Within r²SCAN, scandium aluminate (#11) (-3% biaxial strain parallel to (100)) (remark: without LO-TO splitting) is found to have a maximum zone-center phonon frequency (no LO-TO splitting) of 834 cm^-1.